First-principles data

We ran DFT-r2SCAN on Ca5Pd4Pt (P4/mmm) and found that its electron occupation of the 4d subshell per palladium atom is 9.7, its centre of gravity of the occupied Pd 4d states with respect to the Fermi energy is -2.64 eV, its electron occupation of the 5d subshell per platinum atom is 9.5 and its centre of gravity of the occupied Pt 5d states with respect to the Fermi energy is -2.66 eV.
We ran DFT-r2SCAN on Zr6CuSn2 (P-62m, No. 189) and found that its electron occupation of the 5p subshell per tin atom is 3.1 and its centre of gravity of the occupied Sn 5p states with respect to the Fermi energy is -2.46 eV.